{"compound": "CdNa₂KH₅", "space_group": "Immm", "method": "r2SCAN", "static dielectric constant": 14.7}
{"compound": "ZnNb₂Hf₂", "space_group": "I4/mmm", "method": "AM05", "density of states within about 0.4 eV of the Fermi level [states/eV per atom]": 0.961}